DFT results

compound	symmetry	method	D$_{calc}$ [g cm⁻³]	E$_{compound}$ − E$_{competing}$ phases [meV/atom]	E$_{coh}$ per atom [eV atom⁻¹]
Hf2TeO6	P21/c	DFT (r2SCAN)	8.56	34	6.43